{"formula": "Nb₆AlSiC₄", "sg": "#187", "xc": "GGA-PBE", "density [g/cm³]": 6.891, "mean distance to the nearest neighbour [Å]": 2.298, "lattice constant a [Å]": 3.132, "lattice constant c [Å]": 18.73, "mean distance from the Nb site to its first shell of neighbours [Å]": 2.215}
{"formula": "ZnO", "sg": "#194", "xc": "PBE+D3(BJ)", "density [g/cm³]": 4.733, "mean distance to the nearest neighbour [Å]": 1.892, "lattice constant a [Å]": 3.276, "lattice constant c [Å]": 6.143, "shortest distance from Zn to another atom [Å]": 1.892, "experimental value": "ZnO (hexagonal, P63mc): density 5606 kg/m³ (293 K)"}
{"formula": "strontianite (SrCO3)", "sg": "Pnma", "xc": "GGA-PBEsol", "density [g/cm³]": 3.838, "mean distance to the nearest neighbour [Å]": 1.546, "lattice constant a [Å]": 5.951, "lattice constant b [Å]": 5.103, "lattice constant c [Å]": 8.414, "mean distance from the Sr site to its 12 nearest neighbours [Å]": 2.738, "experimental value": "density 3.8 g/cm³ (strontianite), a = 5.11 Å (oP20, on the paper's own axes)"}
{"formula": "Ni2Fe3", "sg": "Immm", "xc": "GGA-PBE", "density [g/cm³]": 8.280, "mean distance to the nearest neighbour [Å]": 2.516, "lattice constant a [Å]": 2.518, "lattice constant b [Å]": 3.548, "lattice constant c [Å]": 12.79, "mean distance from the Ni site to its 8 nearest neighbours [Å]": 2.517}
{"formula": "AsGaY₂N₄", "sg": "#6", "xc": "GGA-PBEsol", "density [g/cm³]": 5.195, "mean distance to the nearest neighbour [Å]": 1.999, "lattice constant a [Å]": 4.960, "lattice constant b [Å]": 3.549, "lattice constant c [Å]": 6.873, "β of the conventional cell [°]": 90.08}
{"formula": "ZrHf₃O₈", "sg": "#10", "xc": "DFT-LDA", "density [g/cm³]": 8.565, "mean distance to the nearest neighbour [Å]": 2.062, "lattice constant a [Å]": 4.787, "lattice constant b [Å]": 3.192, "lattice constant c [Å]": 9.576, "β of the conventional cell [°]": 90.06}
{"formula": "GeSi₇C₈", "sg": "#156", "xc": "DFT-LDA", "density [g/cm³]": 3.647, "mean distance to the nearest neighbour [Å]": 1.883, "lattice constant a [Å]": 3.085, "lattice constant c [Å]": 20.18, "mean distance from the Ge site to its 4 nearest neighbours [Å]": 1.929}
{"formula": "LaPb₃", "sg": "#221", "xc": "GGA-PBEsol", "density [g/cm³]": 10.87, "mean distance to the nearest neighbour [Å]": 3.451, "lattice constant a [Å]": 4.880, "mean distance from the La site to its 12 nearest neighbours [Å]": 3.451, "experimental value": "a = 4.903 Å (ordered Cu3Au type)"}